First-principles data

β-Si3N4, +0.75% shear deformation between [11-20] and [1-100]; PBE+D3; mean electron mass: 0.49 m_e; vs expt.: Si3N4 (amorphous): electron mass = 0.5 m_e (film, approximate value)
HfZr4N5 (space group I4/m), +1.2% biaxial strain in the (100) plane; MACE-MPA-0 (machine-learned potential); volume: 12 Å³/atom
orthorhombic AuIn2Sn2 (space group Aea2, no. 41); PBEsol; lattice constant a: 6.275 Å; lattice constant b: 6.543 Å; lattice constant c: 11.81 Å; density: 9.096 g/cm³; mean distance to the nearest neighbour: 2.827 Å; shortest distance from In to its first shell of neighbours: 2.822 Å
hexagonal HfFePd (space group P-62c, no. 190); PBE; largest spin moment on one atom: 2.520 μB